When hydrogen interstitial defect in a-In-Ga-O, In/Ga = 2/1 (structure 6, 180 atoms per cell) is calculated with DD-PBE0 + transition-state theory with r2SCAN prefactors (remark: a learned potential made the glass; the activation energy is too high, to judge by measurements), the Arrhenius E_a of defect diffusivity D, charge +1, 100–400 °C is 1.43 eV and the log D_0 (base 10, D_0 in cm²/s) from the Arrhenius relation D = D_0 exp(-E_a/kT), q = +1, 100 to 400 °C is -1.1.
When O-site vacancy in amorphous quaternary In–Ga–Zn–O, In:Ga:Zn = 3:2:1 (structure 8, 174 atoms per cell) is calculated with DD-PBE0 + transition-state theory with r2SCAN prefactors (remark: a learned potential made the glass; not checked against measurements), the Arrhenius E_a of defect diffusivity D, charge +2, 100–400 °C is 1.41 eV and the log D_0 (base 10, D_0 in cm²/s) from the Arrhenius relation D = D_0 exp(-E_a/kT), q = +2, 100 to 400 °C is -1.8.
We ran HSE06 (relaxed in HSE06) + transition-state theory with r2SCAN prefactors on vacant O site in amorphous Ga–Zn oxide (Ga:Zn = 2:1) (structure 1, 168 atoms per cell) (remark: a learned potential made the glass; not checked against measurements) and found that its Arrhenius E_a of defect diffusivity D, charge +2, 100–400 °C is 2.01 eV and its log D_0 (base 10, D_0 in cm²/s) from the Arrhenius relation D = D_0 exp(-E_a/kT), q = +2, 100 to 400 °C is -1.3.
When O-site vacancy in amorphous quaternary In–Ga–Zn–O, In:Ga:Zn = 5:1:6 (structure 7, 162 atoms per cell) is calculated with DD-PBE0 + transition-state theory with r2SCAN prefactors (remark: a learned potential made the glass; not checked against measurements; the highest saddle's energy is only estimated; corrected for the glass's own relaxation), the Arrhenius E_a of defect diffusivity D, charge +2, 100–400 °C is 1.30 eV and the log D_0 (base 10, D_0 in cm²/s) from the Arrhenius relation D = D_0 exp(-E_a/kT), q = +2, 100 to 400 °C is -1.4.
When H interstitial in 1:3:6 (In:Ga:Zn) amorphous In-Ga-Zn oxide (averaged across samples) is calculated with HSE06 + transition-state theory with r2SCAN prefactors (remark: a learned potential made the glass; the activation energy is too high, to judge by measurements), the Arrhenius E_a of defect diffusivity D, charge +1, 100–400 °C is 1.13 eV.
We ran r2SCAN + transition-state theory on an O vacancy in amorphous In-Zn oxide (In:Zn = 1:3) (153-atom sample no. 2) (remark: a learned potential made the glass; not checked against measurements) and found that its Arrhenius E_a of defect diffusivity D, charge +2, 100–400 °C is 1.40 eV and its log D_0 (base 10, D_0 in cm²/s) from the Arrhenius relation D = D_0 exp(-E_a/kT), q = +2, 100 to 400 °C is 0.0.
When an O vacancy in amorphous In-Ga-Zn oxide (In:Ga:Zn = 10:1:1) (177-atom sample no. 5) is calculated with HSE06 + transition-state theory with r2SCAN prefactors (remark: a learned potential made the glass; not checked against measurements), the Arrhenius E_a of defect diffusivity D, charge +2, 100–400 °C is 1.16 eV and the log D_0 (base 10, D_0 in cm²/s) from the Arrhenius relation D = D_0 exp(-E_a/kT), q = +2, 100 to 400 °C is -3.1.
When an O vacancy in amorphous In-Ga-Zn oxide (In:Ga:Zn = 1:2:1) (171-atom sample no. 5) is calculated with HSE06 + transition-state theory with r2SCAN prefactors (remark: a learned potential made the glass; not checked against measurements; corrected for the glass's own relaxation), the Arrhenius E_a of defect diffusivity D, charge +2, 100–400 °C is 1.57 eV and the log D_0 (base 10, D_0 in cm²/s) from the Arrhenius relation D = D_0 exp(-E_a/kT), q = +2, 100 to 400 °C is -1.1.
When hydrogen interstitial defect in a-Ga-Zn-O, Ga/Zn = 5/1 (structure 4, 174 atoms per cell) is calculated with HSE06 (relaxed in HSE06) + transition-state theory with r2SCAN prefactors (remark: a learned potential made the glass; the activation energy is too high, to judge by measurements), the Arrhenius E_a of defect diffusivity D, charge +1, 100–400 °C is 1.59 eV and the log D_0 (base 10, D_0 in cm²/s) from the Arrhenius relation D = D_0 exp(-E_a/kT), q = +1, 100 to 400 °C is -0.8.
We ran HISS + transition-state theory with r2SCAN prefactors on hydrogen interstitial defect in a-In-Zn-O, In/Zn = 1/1 (structure 7, 162 atoms per cell) (remark: a learned potential made the glass; the activation energy is too high, to judge by measurements) and found that its Arrhenius E_a of defect diffusivity D, charge +1, 100–400 °C is 1.14 eV and its log D_0 (base 10, D_0 in cm²/s) from the Arrhenius relation D = D_0 exp(-E_a/kT), q = +1, 100 to 400 °C is -1.8.
When vacant O site in amorphous Ga–Zn oxide (Ga:Zn = 1:5) (structure 6, 150 atoms per cell) is calculated with HSE06 (relaxed in HSE06) + transition-state theory with r2SCAN prefactors (remark: a learned potential made the glass; not checked against measurements; corrected for the glass's own relaxation), the Arrhenius E_a of defect diffusivity D, charge +2, 100–400 °C is 1.26 eV and the log D_0 (base 10, D_0 in cm²/s) from the Arrhenius relation D = D_0 exp(-E_a/kT), q = +2, 100 to 400 °C is -1.6.
We ran HSE06 + transition-state theory with r2SCAN prefactors on H_i in low-density a-InGaZnO4 (ρ = 5.24 g/cm³) (structure 5, 168 atoms per cell) (remark: a learned potential made the glass; the activation energy is too high, to judge by measurements) and found that its Arrhenius E_a of defect diffusivity D, charge +1, 100–400 °C is 1.01 eV and its log D_0 (base 10, D_0 in cm²/s) from the Arrhenius relation D = D_0 exp(-E_a/kT), q = +1, 100 to 400 °C is -2.1.